DFT results

Formula & Symmetry & System & Theory & Remark & Result \\
\hline
reaction SiF$_3$-OSi(OH)$_3$ + HF + H$_3$PO$_4$ (aq, Si-O cleavage, SiO$_2$ cluster model) & - & 3 additional explicit water molecules, 1 M preassociated etchant, associative pathway & r²SCAN-D4/SMD//B3LYP-D4 & this method missed its lab check & Gibbs energy of the fourth intermediate relative to the separated reactants (adduct, 25 °C) 19.6 kJ/mol; Gibbs energy of the fifth transition state relative to the separated reactants (Si-O breaks, 25 °C) 25.6 kJ/mol; Gibbs energy of the product complex relative to the separated reactants (25 °C) 8.1 kJ/mol \\
GaN & #186 & wurtzite & DFT (r2SCAN) & - & Bader charge of Ga (on the site beside 4 N) 1.63 e; Bader charge of N (on the site beside 4 Ga) -1.63 e \\
NEt3 adsorbed on diamond(100)-(2×1), with one H on each dimer atom & - & associative (non-dissociative) adsorption at 0.99 nm⁻² & r²SCAN+rVV10 & - & net Bader charge on the adsorbate 0.00 e; vacuum level shift on adsorption 0.11 eV \\
amorphous phase of InGaZnO$_4$ (270 K/ps quench) & - & O atom (bonded to 3 In and 1 Zn; 3.17 Å from the defect) at interstitial H (charge +1; as a hydroxyl; nearest metals Ga at 2.5 Å, Ga at 2.6 Å, Ga at 2.7 Å, In at 2.8 Å and Zn at 2.8 Å) & HSE06 on r²SCAN geometries & such values missed their lab check; a learned potential made the glass & quadrupole coupling C_Q of ¹⁷O -3.81 MHz \\
amorphous TiO2 with 4.1 OH per nm² & - & MoO2Cl2 adsorbed on a full inhibitor layer of acetylacetone (enol) (bound by Hacac + OH* → C5H7O2* + H2O; 2.0 per nm²), less one molecule per cell,, 1.46 nm² cell & transition-state theory on ωB97M-V//r²SCAN+rVV10 & not checked against measurements; a better pose may have been missed; one patch of a glass that a learned potential made; with estimated vibrations & Arrhenius activation energy of molecular desorption (400 °C) 1.07 eV; log10 of the rate constant of molecular desorption in s⁻¹ (250 °C) 6.8; log10 of the rate constant of molecular desorption in s⁻¹ (400 °C) 9.1; log10 of the rate constant of molecular desorption in s⁻¹ (550 °C) 10.6 \\
the reaction Ru(C6H6)(chd)* → Ru(cyclo[CCHCHCHCHCH])(chd)* + H* on Al-terminated RuAl(100) & - & chd: 1,3-cyclohexadiene & harmonic transition-state theory on optB88-vdW//rev-vdW-DF2 & the same calculation in rev-vdW-DF2 missed its lab check on barriers; the barrier may be too low, as DFT didn't follow the whole path & log10 of the forward rate constant in s⁻¹ (200 °C) 6.6; log10 of the forward rate constant in s⁻¹ (300 °C) 7.5; log10 of the forward rate constant in s⁻¹ (400 °C) 8.2; log10 of the backward rate constant in s⁻¹ (300 °C, per site at unit coverages) -12.2; log10 of the reaction probability per collision from the gas (300 °C) -3.6 \\
gas-phase reaction MoCp2 + HOSiH2OSiH2OH → MoH(OSiH2OSiH2OH)Cp2 & - & second reactant: a molecular model of a pair of neighbouring silanols; surface modeled: silica & PW6B95-D3(BJ)//ωB97X-D3(BJ) & not checked against measurements & reaction enthalpy at 298 K -133.7 kJ/mol \\
Al$_3$Ni & #62 & randomly located nickel vacancy defects (V_Ni), 25% of Ni sites, equivalent to 6.2 per 100 total lattice sites & r²SCAN on PBEsol geometries & - & rough share of the projected density of states at the Fermi level (on Al) 43 %; rough share of the projected density of states at the Fermi level (on Ni) 57 % \\
aqueous cleavage of the Si-N bond of Si(NH2)3-N(SiH3)2 (a cluster model of silicon nitride) by acetic acid & - & 3 additional explicit H₂O, etchant at 1 mol L⁻¹, associative reaction path & ωB97M-V/SMD//B3LYP-D4 & this method missed its lab check & electronic energy of the third intermediate relative to the separated reactants (adduct) -97.4 kJ/mol; electronic energy of the fourth transition state relative to the separated reactants (Si-N breaks) -16.2 kJ/mol; electronic energy of the product complex relative to the separated reactants -107.9 kJ/mol \\
amorphous multicomponent oxide with In, Ga and Zn cations in a mole ratio of 2:1:1 & - & Ga atom (bonded to 4 O; 3.47 Å from the defect) at an O vacancy holding one H (charge +1; as H on metal; the missing O was bonded to 3 In and 1 Zn; nearest metals In at 1.9 Å, In at 2.2 Å, In at 2.3 Å, Ga at 3.5 Å and Zn at 3.5 Å) & LAK on r²SCAN geometries & such values missed their lab check; a learned potential made the glass; includes a lasting rearrangement of the glass; the sign means little, as η is near 1 & quadrupole coupling C_Q of ⁷¹Ga -5.7 MHz \\
Ir & #225 & freestanding 0.97-nm-diameter nanowire oriented along the [110] direction, 14 atoms per unit cell & DFT (r2SCAN) & - & share of the bulk's bonds lost in the ideal cut (bonds of up to 3.27 Å) 25 %; share of undercoordinated atoms in the ideal cut 71 % \\
bare GaAs film surface, (110) orientation & - & reaction MoO2Cl2 → MoO2Cl* + Cl* (dissociative adsorption), 1.35 nm² simulation cell & transition-state theory on RPBE//r²SCAN+rVV10 & r2SCAN+rVV10 missed its lab check on barriers & log10 of the rate constant of crossing the barrier in s⁻¹ (from the adsorbed state, 100 °C) 7.5 \\